Calculated properties

* monoclinic rubidium trifluoromethoxide [P2_1/c, No. 14]: r2SCAN+SOC spin splitting ΔE_VB 0.00 meV, valence-band linear Rashba/Dresselhaus spin-splitting coefficient 0.00 eV Å, conduction-band spin splitting 0.00 meV, SOC-induced spin-splitting parameter α (conduction band) 0.00 eV Å
* cubic MnNb [Pm-3m, No. 221]: r²SCAN intraband plasma frequency 5.19 eV, Fermi velocity v_F (rms) 7.04 ×10⁵ m/s, product of electrical resistivity ρ and carrier mean free path λ 13.0 ×10⁻¹⁶ Ω m²
* NbRuTe [R-3m]: r2SCAN+rVV10 Te 5p electron count per atom (filled states) 4.2, band center ε_5p − E_F of occupied Te states -3.69 eV
* cubic ZnIrRhSc [F-43m, No. 216]: r²SCAN volume 14.9 Å³/atom
* rhombohedral BaSiH6 [R-3m, No. 166]: HSE calculated lowest direct bandgap 4.10 eV, calculated band-gap energy (incl. SOC) 3.03 eV
* orthorhombic Ru2Si [Pnma, No. 62]: r²SCAN mean Bader atomic volume of ruthenium 14.6 Å^3, mean Bader atomic volume of silicon 9.7 Å^3
* cubic Fe2VTi [Fm-3m, No. 225]: r2SCAN+SOC orbital contribution to the Ti magnetic moment with spins oriented along the a axis -0.019 μ_B, orbital contribution to the V magnetic moment with spins oriented along the a axis -0.028 μ_B, orbital contribution to the Fe magnetic moment with spins oriented along the a axis 0.037 μ_B
* tetragonal Ga4Ir3RhY2 [P-4m2, No. 115]: r²SCAN electronic density of states at the Fermi level N(E_F) 0.43 per eV per atom
* hexagonal LaI2F [P6_3/mmc, No. 194]: r2SCAN+rVV10 shifted to the HSE06 gap real part of the refractive index at 589 nm with the electric field perpendicular to c 2.14, index of refraction along c at a wavelength of 589 nm 2.21
* monoclinic Cs6HCl2F3 [C2/m, No. 12]: r2SCAN+rVV10 E(VB) − E(VB−1) 2.19 eV
* orthorhombic In2Ca2SrGe [Cmcm, No. 63]: r²SCAN shear modulus 25.8 GPa, Young modulus 63.0 GPa, Poisson's ratio ν 0.22, mass per unit volume 4.27 g cm⁻³, bulk modulus 36.9 GPa, universal elastic anisotropy index 0.31
* monoclinic FeCoLaCaO6 [Pc, No. 7]: r2SCAN+U Fe 3d electron count per atom (filled states) 5.6, centre of gravity of the occupied Fe 3d states with respect to the top of the valence band -6.01 eV, O 2p electron count per atom (filled states) 5.0, centre of gravity of the occupied O 2p states with respect to the top of the valence band -2.80 eV
* hexagonal Y4BaSi3O13 [P6_3, No. 173]: r²SCAN main component V_zz of the EFG tensor at Ba -6.64 ×10²¹ V/m², EFG asymmetry parameter η at the Ba site 0.00, Ba quadrupolar coupling constant C_Q (absolute value) 37.9 MHz, highest ν_NQR(Ba) 19.0 MHz, main component V_zz of the EFG tensor at Si 0.84 ×10²¹ V/m², EFG asymmetry parameter η at the Si site 0.90
* orthorhombic ordered FrI0.25Cl0.75 [Cmmm, No. 65]: r2SCAN+rVV10 electron effective mass m* 0.35 m_e
* monoclinic Bi3Y6SbAs2 [C2/m, No. 12]: r2SCAN+rVV10 nearest-neighbour bond length d(Y–As) 2.93 Å, nearest-neighbour bond length d(Y–Sb) 3.04 Å, nearest-neighbour bond length d(Y–Bi) 3.07 Å
* LaNb2O6 [C2/m]: r²SCAN ⟨q_Bader⟩(La) 2.27 e, ⟨q_Bader⟩(Nb) 2.67 e, ⟨q_Bader⟩(O) -1.27 e
* tetragonal Rh8Sc [I4/mmm, No. 139]: r²SCAN calculated E_g 0.00 eV
* CuAmOTe [P4/nmm]: r²SCAN wavelength at the reflectance minimum 740 nm, R at the reflectance dip 15 %
* monoclinic Zr2ThCa3N6 [C2/m, No. 12]: r²SCAN hole effective mass at 3° from the a* axis 0.79 m_e, m_h* (3° from c) 0.96 m_e, hole effective mass along b 1.5 m_e
* monoclinic TiNp2Li3S6 [C2/m, No. 12]: r2SCAN shifted to the HSE06 gap n (λ = 589 nm, E at 3° to a) 0.98, refractive index at 589 nm for light polarized along b 2.44, n(589 nm) nearly ⊥ ab 2.62
* rhombohedral Sc8AsP3Te4 [R-3m, No. 166]: r²SCAN ε_2^inter(0.5 eV) 5.6, ε_2^inter(0.75 eV) 3.5, ε_2^inter(1 eV) 2.3, ε_2^inter(1.25 eV) 4.0, ε_2^inter(1.5 eV) 7.3, ε_2^inter(2 eV) 9.3
* monoclinic Ir3Rh3Mo2 [Pm, No. 6]: r²SCAN electronic density of states at the Fermi level N(E_F) 0.68 per eV per atom
* tetragonal CoCaSi3 [I4mm, No. 107]: r²SCAN ε_2^inter(3 eV) 14, ε_2^inter(5 eV) 11
* rhombohedral RhMg7 [R-3m, No. 166]: r²SCAN reflectance at 450 nm 71 %, reflectance at 550 nm 71 %, reflectance at 633 nm 73 %, reflectance at 650 nm 73 %